We ran rev-vdW-DF2//r2SCAN+rVV10 on the etch step *ReF5 + *F → ReF6(g) (the Re is an adatom, and takes F from the terrace) on Re(0001) at a terrace loading of 8.6 F/nm² (1.05 nm^2 surface supercell) (remark: not checked against measurements; the open-shell product is less sure) and found that its overall barrier (largest rise from any state to a later one, desorption included) is 2.36 eV.

When the etch step *CuCl + *Cl → CuCl2(g) (the Cu is an adatom, and takes Cl from the terrace) on Cu(100) with 3.9 Cl per nm² on its terrace (1.01 nm² cell) is calculated with rev-vdW-DF2//r2SCAN+rVV10 (remark: not checked against measurements; a higher saddle may lie on the way; its electronic state is in doubt; the open-shell product is less sure), the overall barrier (largest rise from any state to a later one, desorption included) is 3.29 eV.

We ran RPBE//r2SCAN+rVV10 on the etch step (*O)Si(OH)3 + H3PO4(g) → *OH + Si(OH)3(OPO(OH)2)(g) (H3PO4 breaking the last Si-O back bond; once the site has reacted with 2 H2O) on single-silanol-terminated (101) surface of α-cristobalite SiO<sub>2</sub> with a hydroxyl density of 4.9 nm⁻² (supercell cross-section 1.63 nm²) (remark: r2SCAN+rVV10 missed its lab check on barriers; a better way to the gas may need less) and found that its overall barrier (largest rise from any state to a later one, desorption included) is 2.14 eV.

When the etch step *MoOF2 + *F → MoOF3(g) (the Mo is an adatom, and takes F from the terrace) on Mo(110) at a terrace loading of 3.6 F/nm² (1.12 nm^2 surface supercell) is calculated with RPBE//r2SCAN+rVV10 (remark: not checked against measurements; the open-shell product is less sure), the overall barrier (largest rise from any state to a later one, desorption included) is 2.66 eV.